Simulation summary

Q: What does GGA-PBE give for the neutral Ge vacancy (V_Ge) in SnGeO₄ (space group Pmn2₁, orthorhombic) (24-atom simulation cell, with respect to the elemental phases)?
A: The defect formation enthalpy ΔHf is 11.0 eV.